NiPdZn2 in #225 was studied in r2SCAN, where its volume equals 13 Å³ per atom.

sodium ferrate(V) in #121 was studied in r²SCAN+U, where its volume equals 14 Å³ per atom.